DFT results

AsGa2InSb2 [No. 119] was studied in WC (remark: doubtful: it includes the strain energy of another functional's geometry), where its formation energy equals -0.13 eV/atom.

Al2InO6Y [No. 148] was studied in DFT (PBEsol), where its formation energy equals -2.71 eV/atom.